GaAlN2 (Pna21), (010) surface, 12.6 Å film / DFT-PBEsol / ionization potential (IP) 5.9 eV